DFT results

Cu2CoSiO5 (#12) by r2SCAN+U => root mean square displacement (RMSD) of Cu along the crystallographic a axis at 298 K 0.083 Å, rms displacement u_rms of Cu along [010] at T = 298 K 0.103 Å, rms thermal displacement of Cu atoms parallel to c at 298 K 0.065 Å, root mean square displacement (RMSD) of Co along the crystallographic a axis at 298 K 0.078 Å, rms displacement u_rms of Co along [010] at T = 298 K 0.071 Å, rms thermal displacement of Co atoms parallel to c at 298 K 0.096 Å
MgZrPd2Bi2 (#122) by r²SCAN => rms thermal displacement of Mg atoms parallel to c at 298 K 0.107 Å, rms thermal displacement of Mg atoms normal to the c axis at 298 K 0.111 Å, rms thermal displacement of Zr atoms parallel to c at 298 K 0.077 Å, rms thermal displacement of Zr atoms normal to the c axis at 298 K 0.076 Å, rms thermal displacement of Pd atoms parallel to c at 298 K 0.087 Å, rms thermal displacement of Pd atoms normal to the c axis at 298 K 0.086 Å
CsTlY2S4 (#187) by r2SCAN+rVV10 => rms thermal displacement of Cs atoms parallel to c at 298 K 0.111 Å, rms thermal displacement of Cs atoms normal to the c axis at 298 K 0.122 Å, rms thermal displacement of Tl atoms parallel to c at 298 K 0.158 Å, rms thermal displacement of Tl atoms normal to the c axis at 298 K 0.140 Å, rms thermal displacement of Y atoms parallel to c at 298 K 0.096 Å, rms thermal displacement of Y atoms normal to the c axis at 298 K 0.083 Å
Sm3FeAlS7 (P63) by r²SCAN => rms thermal displacement of S atoms parallel to c at 298 K 0.092 Å, rms thermal displacement of S atoms normal to the c axis at 298 K 0.092 Å
BaCrF5 (#19) by r2SCAN+U => root mean square displacement (RMSD) of F along the crystallographic a axis at 298 K 0.122 Å, rms displacement u_rms of F along [010] at T = 298 K 0.117 Å, rms thermal displacement of F atoms parallel to c at 298 K 0.112 Å
Ir5B4 (#194) by r²SCAN => rms thermal displacement of Ir atoms parallel to c at 298 K 0.054 Å, rms thermal displacement of Ir atoms normal to the c axis at 298 K 0.060 Å, rms thermal displacement of B atoms parallel to c at 298 K 0.122 Å, rms thermal displacement of B atoms normal to the c axis at 298 K 0.075 Å
NiCr2Se4 (C2/m) by r²SCAN => root mean square displacement (RMSD) of Se along the crystallographic a axis at 298 K 0.083 Å, rms displacement u_rms of Se along [010] at T = 298 K 0.078 Å, rms thermal displacement of Se atoms parallel to c at 298 K 0.078 Å
ZnTiTeO6 (#163) by r²SCAN => rms thermal displacement of O atoms parallel to c at 298 K 0.078 Å, rms thermal displacement of O atoms normal to the c axis at 298 K 0.077 Å
BaSi2As2 (#105) by r2SCAN+rVV10 => rms thermal displacement of Ba atoms parallel to c at 298 K 0.104 Å, rms thermal displacement of Ba atoms normal to the c axis at 298 K 0.112 Å, rms thermal displacement of Si atoms parallel to c at 298 K 0.085 Å, rms thermal displacement of Si atoms normal to the c axis at 298 K 0.086 Å, rms thermal displacement of As atoms parallel to c at 298 K 0.098 Å, rms thermal displacement of As atoms normal to the c axis at 298 K 0.086 Å
Ta2Mo2C3 (C2/m) by r²SCAN => root mean square displacement (RMSD) of C along the crystallographic a axis at 298 K 0.061 Å, rms displacement u_rms of C along [010] at T = 298 K 0.058 Å, rms thermal displacement of C atoms parallel to c at 298 K 0.061 Å
NiAs-type MnSe by r²SCAN => rms thermal displacement of Mn atoms parallel to c at 298 K 0.103 Å, rms thermal displacement of Mn atoms normal to the c axis at 298 K 0.116 Å, rms thermal displacement of Se atoms parallel to c at 298 K 0.092 Å, rms thermal displacement of Se atoms normal to the c axis at 298 K 0.087 Å
LaOTeSe2 (P4/nmm) by r²SCAN => rms thermal displacement of Se atoms parallel to c at 298 K 0.102 Å, rms thermal displacement of Se atoms normal to the c axis at 298 K 0.112 Å
Sr2CoSi2O7 (P-421m) by r2SCAN+U => rms thermal displacement of Sr atoms parallel to c at 298 K 0.085 Å, rms thermal displacement of Sr atoms normal to the c axis at 298 K 0.091 Å, rms thermal displacement of Co atoms parallel to c at 298 K 0.089 Å, rms thermal displacement of Co atoms normal to the c axis at 298 K 0.077 Å, rms thermal displacement of Si atoms parallel to c at 298 K 0.069 Å, rms thermal displacement of Si atoms normal to the c axis at 298 K 0.074 Å
La2OS2 (Cmc21) by r²SCAN => root mean square displacement (RMSD) of S along the crystallographic a axis at 298 K 0.089 Å, rms displacement u_rms of S along [010] at T = 298 K 0.099 Å, rms thermal displacement of S atoms parallel to c at 298 K 0.096 Å
β-Li3VO4 by r²SCAN => root mean square displacement (RMSD) of O along the crystallographic a axis at 298 K 0.091 Å, rms displacement u_rms of O along [010] at T = 298 K 0.092 Å, rms thermal displacement of O atoms parallel to c at 298 K 0.101 Å
beta-Nb2C (#162) by r²SCAN => rms thermal displacement of Nb atoms parallel to c at 298 K 0.054 Å, rms thermal displacement of Nb atoms normal to the c axis at 298 K 0.054 Å, rms thermal displacement of C atoms parallel to c at 298 K 0.063 Å, rms thermal displacement of C atoms normal to the c axis at 298 K 0.061 Å
Sr4Bi2O (I4mm) by r2SCAN+rVV10 => rms thermal displacement of Sr atoms parallel to c at 298 K 0.125 Å, rms thermal displacement of Sr atoms normal to the c axis at 298 K 0.105 Å, rms thermal displacement of Bi atoms parallel to c at 298 K 0.099 Å, rms thermal displacement of Bi atoms normal to the c axis at 298 K 0.104 Å, rms thermal displacement of O atoms parallel to c at 298 K 0.249 Å, rms thermal displacement of O atoms normal to the c axis at 298 K 0.087 Å
Ag3VSe2S2 (#35) by r2SCAN+rVV10 => root mean square displacement (RMSD) of Se along the crystallographic a axis at 298 K 0.148 Å, rms displacement u_rms of Se along [010] at T = 298 K 0.167 Å, rms thermal displacement of Se atoms parallel to c at 298 K 0.163 Å, root mean square displacement (RMSD) of S along the crystallographic a axis at 298 K 0.168 Å, rms displacement u_rms of S along [010] at T = 298 K 0.140 Å, rms thermal displacement of S atoms parallel to c at 298 K 0.155 Å
Nb2Ir2InSb (#122) by r²SCAN => rms thermal displacement of Sb atoms parallel to c at 298 K 0.063 Å, rms thermal displacement of Sb atoms normal to the c axis at 298 K 0.062 Å
KHCO3 (P21/c) by r2SCAN+rVV10 => root mean square displacement (RMSD) of C along the crystallographic a axis at 298 K 0.131 Å, rms displacement u_rms of C along [010] at T = 298 K 0.124 Å, rms thermal displacement of C atoms parallel to c at 298 K 0.120 Å, root mean square displacement (RMSD) of O along the crystallographic a axis at 298 K 0.170 Å, rms displacement u_rms of O along [010] at T = 298 K 0.132 Å, rms thermal displacement of O atoms parallel to c at 298 K 0.130 Å
parakeldyshite (Na2ZrSi2O7) by r²SCAN => root mean square displacement (RMSD) of Si along the crystallographic a axis at 298 K 0.067 Å, rms displacement u_rms of Si along [010] at T = 298 K 0.068 Å, rms thermal displacement of Si atoms parallel to c at 298 K 0.069 Å, root mean square displacement (RMSD) of O along the crystallographic a axis at 298 K 0.098 Å, rms displacement u_rms of O along [010] at T = 298 K 0.094 Å, rms thermal displacement of O atoms parallel to c at 298 K 0.096 Å
Nd(OH)2Cl (P21/m) by r²SCAN => root mean square displacement (RMSD) of H along the crystallographic a axis at 298 K 0.174 Å, rms displacement u_rms of H along [010] at T = 298 K 0.192 Å, rms thermal displacement of H atoms parallel to c at 298 K 0.140 Å, root mean square displacement (RMSD) of Cl along the crystallographic a axis at 298 K 0.121 Å, rms displacement u_rms of Cl along [010] at T = 298 K 0.105 Å, rms thermal displacement of Cl atoms parallel to c at 298 K 0.102 Å
CsGd2Ag3Se5 (Cmcm) by r2SCAN+rVV10 => root mean square displacement (RMSD) of Cs along the crystallographic a axis at 298 K 0.135 Å, rms displacement u_rms of Cs along [010] at T = 298 K 0.126 Å, rms thermal displacement of Cs atoms parallel to c at 298 K 0.130 Å, root mean square displacement (RMSD) of Ag along the crystallographic a axis at 298 K 0.135 Å, rms displacement u_rms of Ag along [010] at T = 298 K 0.130 Å, rms thermal displacement of Ag atoms parallel to c at 298 K 0.142 Å
La6MnSn2S14 (#143) by r²SCAN => rms thermal displacement of S atoms parallel to c at 298 K 0.103 Å, rms thermal displacement of S atoms normal to the c axis at 298 K 0.098 Å